r2SCAN+D3(BJ) predicts that a neutral Ti vacancy in TiIr2In in P4/mmm (32-atom cell) has an electronic DOS in a window of about ±0.4 eV centered on the Fermi energy of 0.344 states/eV per atom.
LDA predicts that neutral V_Se in BiSc₂Se in R3m (28-atom host supercell) has an electronic DOS in a window of about ±0.4 eV centered on the Fermi energy of 0.696 states/eV per atom.
PBEsol predicts that Ag₄MgNi₂Pd₂ in Immm has an electronic DOS in a window of about ±0.4 eV centered on the Fermi energy of 0.916 states/eV per atom and a ΔH_mix relative to MgPd₄Ag₄ (I4/mmm) and MgNi₄Ag₄ (I4/mmm) of 13.88 meV/atom.
r2SCAN+SOC predicts that a neutral Bi-on-Pd antisite in Pt4Pd4Bi in I4/mmm (27-atom cell) has an electronic DOS in a window of about ±0.4 eV centered on the Fermi energy of 0.754 states/eV per atom.